DFT results

freestanding (-111)-oriented monoclinic HfO2 (P21/c) thin film with a thickness of 4 cation layers, before adsorption; r2SCAN+rVV10 (remark: not checked against measurements; the k-mesh can miss a band edge); electron affinity from the bulk CBM, averaged over both surfaces: 2.72 eV